Calculated properties

missing Si atom near the SiO<sub>2</sub>/4H-SiC(11-20) interface, 0.7 Å into the 4H-SiC from interface 1, at a site bonded to 3 C + 1 O / TASK (remark: one site in one model; a metastable level in HSE06; the same calculation in HSE06 missed its lab check) / thermodynamic charge-state transition energy (-2/-3) measured from the valence band top of 4H-SiC: 2.70 eV